[r²SCAN] MnCo4Ru2B5 in P-3m1: highest magnetic moment on any atom = 3.92 Bohr magnetons, Js = 0.00 T, absolute value of the spin polarization at EF = 0.00 %, ferromagnetic stabilization energy relative to the lowest competing magnetic order = -95 meV per magnetic atom
[r²SCAN] CoRhZn2 in I4/mmm, no. 139: highest magnetic moment on any atom = 1.83 Bohr magnetons, Js = 0.00 T, absolute value of the spin polarization at EF = 0.00 %, ferromagnetic stabilization energy relative to the lowest competing magnetic order = -17 meV per magnetic atom
[r²SCAN] La2Co2In in Cmmm, no. 65: highest magnetic moment on any atom = 1.61 Bohr magnetons, Js = 0.00 T, absolute value of the spin polarization at EF = 0.00 %, ferromagnetic stabilization energy relative to the lowest competing magnetic order = -29 meV per magnetic atom
[r2SCAN+U] Cu2ZnNiO5 in Cmmm: highest magnetic moment on any atom = 1.57 Bohr magnetons, Js = 0.00 T, absolute value of the spin polarization at EF = 0.00 %, ferromagnetic stabilization energy relative to the lowest competing magnetic order = -17 meV per magnetic atom
[r2SCAN+U] Cr2NbO6 in Pbcn (remark: the magnetic order is undecided): highest magnetic moment on any atom = 2.14 Bohr magnetons, Js = 0.63 T, absolute value of the spin polarization at EF = 100 %, ferromagnetic stabilization energy relative to the lowest competing magnetic order = 1 meV per magnetic atom
[r2SCAN+U] CaNiIn2O5 in Pbam, no. 55 (remark: the magnetic order is undecided): highest magnetic moment on any atom = 1.70 Bohr magnetons, Js = 0.00 T, ferromagnetic stabilization energy relative to the lowest competing magnetic order = 0.0 meV per magnetic atom
[r²SCAN] YMnNi2Ge2 in P-3m1: highest magnetic moment on any atom = 3.68 Bohr magnetons, Js = 0.00 T, absolute value of the spin polarization at EF = 0.00 %, ferromagnetic stabilization energy relative to the lowest competing magnetic order = -7 meV per magnetic atom
[r²SCAN] Ba4CoS5 in P21/m, no. 11: highest magnetic moment on any atom = 2.20 Bohr magnetons, Js = 0.00 T, ferromagnetic stabilization energy relative to the lowest competing magnetic order = -125 meV per magnetic atom
[r²SCAN] Mg5VO6 in R-3m, no. 166: highest magnetic moment on any atom = 2.09 Bohr magnetons, Js = 0.00 T, ferromagnetic stabilization energy relative to the lowest competing magnetic order = -404 meV per magnetic atom
[r2SCAN+U] Li2FeF4 in I41/amd, no. 141 (remark: the magnetic order is undecided): highest magnetic moment on any atom = 3.41 Bohr magnetons, Js = 0.66 T, ferromagnetic stabilization energy relative to the lowest competing magnetic order = 0.0 meV per magnetic atom
[r²SCAN] Y3B in Pnma, no. 62: highest magnetic moment on any atom = 0.23 Bohr magnetons, Js = 0.23 T, absolute value of the spin polarization at EF = 73 %
[r²SCAN] Ca3LaFe4Sn12 in Pm-3n, no. 223: highest magnetic moment on any atom = 2.35 Bohr magnetons, Js = 0.00 T, absolute value of the spin polarization at EF = 0.00 %, ferromagnetic stabilization energy relative to the lowest competing magnetic order = -44.9 meV per magnetic atom
[r2SCAN+U] Sc2GaTiO6 in R3, no. 146 (remark: the magnetic order is undecided): highest magnetic moment on any atom = 0.68 Bohr magnetons, Js = 0.11 T, ferromagnetic stabilization energy relative to the lowest competing magnetic order = 0.0 meV per magnetic atom
[r²SCAN] ordered Rb0.75Li0.25O2 in I4/mmm, no. 139 (remark: the magnetic order is undecided): highest magnetic moment on any atom = 0.35 Bohr magnetons, Js = 0.22 T, ferromagnetic stabilization energy relative to the lowest competing magnetic order = 0.0 meV per magnetic atom
[r2SCAN+U] Ca2Cu3Mn3Ti2Tc6O24 in P2, no. 3: highest magnetic moment on any atom = 4.33 Bohr magnetons, Js = 0.22 T, ferromagnetic stabilization energy relative to the lowest competing magnetic order = -132 meV per magnetic atom
[r²SCAN] LiTiV2S4 in P-3m1, no. 164 (remark: the magnetic order is undecided): highest magnetic moment on any atom = 2.02 Bohr magnetons, Js = 0.09 T, absolute value of the spin polarization at EF = 83 %, ferromagnetic stabilization energy relative to the lowest competing magnetic order = -61.3 meV per magnetic atom
[r2SCAN+U] CoTeO4 in P21/c: highest magnetic moment on any atom = 2.62 Bohr magnetons, Js = 0.00 T, ferromagnetic stabilization energy relative to the lowest competing magnetic order = -12 meV per magnetic atom
[r2SCAN+rVV10] Co2Te3 in R-3, no. 148: highest magnetic moment on any atom = 1.83 Bohr magnetons, Js = 0.00 T, absolute value of the spin polarization at EF = 0.00 %, ferromagnetic stabilization energy relative to the lowest competing magnetic order = -5 meV per magnetic atom
[r2SCAN+U] Sr3NiO4 in R-3c, no. 167 (remark: the magnetic order is undecided): highest magnetic moment on any atom = 1.46 Bohr magnetons, Js = 0.00 T, ferromagnetic stabilization energy relative to the lowest competing magnetic order = 0.0 meV per magnetic atom
[r²SCAN] RbTiF4 in P4/nmm, no. 129: highest magnetic moment on any atom = 0.68 Bohr magnetons, Js = 0.00 T, ferromagnetic stabilization energy relative to the lowest competing magnetic order = -23 meV per magnetic atom
[r²SCAN] Cr2SiO4 (chromium(II) orthosilicate) in Fddd, no. 70: highest magnetic moment on any atom = 2.88 Bohr magnetons, Js = 0.00 T, ferromagnetic stabilization energy relative to the lowest competing magnetic order = -220.4 meV per magnetic atom
[r²SCAN] Ag2SiO3(O2) in C2/m, no. 12: highest magnetic moment on any atom = 0.57 Bohr magnetons, Js = 0.00 T, ferromagnetic stabilization energy relative to the lowest competing magnetic order = -3 meV per magnetic atom
[r2SCAN+rVV10] HfInBiSe in Cm, no. 8: highest magnetic moment on any atom = 0.12 Bohr magnetons, Js = 0.01 T, absolute value of the spin polarization at EF = 1 %
[r²SCAN] Sc7Pd3H5 in P63mc (remark: the magnetic order is undecided): highest magnetic moment on any atom = 0.10 Bohr magnetons, Js = 0.06 T, absolute value of the spin polarization at EF = 0.00 %